Q: What does r²SCAN+U give for a random alloy of Fe0.25Sc0.75F3 [R-3c]?
A: The mean sizes of spin moments in atomic spheres (Fe) is 4.11 μB.

Q: What does r²SCAN+rVV10 give for a randomly mixed alloy of Mo0.95Pt0.05S2 [R3m, No. 160]?
A: The mean sizes of spin moments in atomic spheres (Mo) is 0.06 μB.

Task: estimate the DFT (r2SCAN) result for a random alloy of La1.25Gd0.75O3 [Ia-3].
Answer: mean sizes of spin moments in atomic spheres (Gd) 6.86 μB

Task: estimate the r²SCAN+U result for a randomly mixed alloy of GdV0.5Fe0.5O3 [Pnma, No. 62].
Answer: mean sizes of spin moments in atomic spheres (Gd) 6.85 μB, mean sizes of spin moments in atomic spheres (Fe) 3.93 μB and mean sizes of spin moments in atomic spheres (V) 1.44 μB

Q: What does r²SCAN+U give for a randomly mixed alloy of FeTiO3 [R-3c, No. 167]?
A: The mean sizes of spin moments in atomic spheres (Fe) is 3.37 μB.

Task: estimate the r²SCAN+U result for a randomly mixed alloy of BaMo0.75Sn0.25O3 [P4/mmm, No. 123].
Answer: mean sizes of spin moments in atomic spheres (Mo) 1.06 μB

Q: What does r²SCAN+U give for a randomly mixed alloy of Y0.75Gd0.25TiO3 [Pnma, No. 62]?
A: The mean sizes of spin moments in atomic spheres (Gd) is 6.82 μB and the mean sizes of spin moments in atomic spheres (Ti) is 0.68 μB.

Q: What does r²SCAN+U give for a randomly mixed alloy of Gd0.875Y0.125VO3 [Pnma, No. 62]?
A: The mean sizes of spin moments in atomic spheres (Gd) is 6.84 μB and the mean sizes of spin moments in atomic spheres (V) is 1.52 μB.